Calculated properties

When BaSnTe2 (R-3m) is calculated with DFT-r2SCAN, the theoretical band gap Eg is 1.57 eV.
We ran vdW-DF-cx on A15 Ti₃Ir and found that its theoretical band gap Eg is 0.00 eV. Experimentally, it has a band gap of 0 eV (A15, a metal, no gap).
When Rb₄Br₃I (Cmmm, no. 65) is calculated with DFT-r2SCAN, the theoretical band gap Eg is 4.48 eV.
When MgCdZnS₃ (P3m1, no. 156) (-3.6% biaxial (0001) strain at constant perpendicular cell length) is calculated with DFT-r2SCAN, the theoretical band gap Eg is 2.39 eV.
When Mg₃SiO (Pm3̄m, no. 221) is calculated with DFT-HSE06, the theoretical band gap Eg is 0.00 eV.
We ran DFT (LDA) on HfSi (F-43m) (remark: doubtful: the gap is so narrow that the bands may be crossed or inverted) and found that its theoretical band gap Eg is 0.03 eV.
We ran evGW0@PBEsol on LaScTa2O8 (C2) (-3% biaxial strain in the (100) plane) and found that its theoretical band gap Eg is 5.94 eV.
We ran CAM-B3LYP on mercuric cyanamide (HgCN₂) (P2₁/c, no. 14) (+1.5% biaxial strain parallel to (010)) and found that its theoretical band gap Eg is 6.37 eV.
When Hf₃NbCN₃ (Immm, no. 71) is calculated with PBEsol+DMFT, the theoretical band gap Eg is 0.00 eV.
When MgMoN₂ (P6₃/mmc, no. 194) is calculated with DFT-HSE06, the theoretical band gap Eg is 1.27 eV.
When Sc3HfSb2C2 (P3m1) is calculated with LAK, the theoretical band gap Eg is 0.00 eV.
When ScZr4Cu (P4/mmm) is calculated with rVV10, the theoretical band gap Eg is 0.00 eV.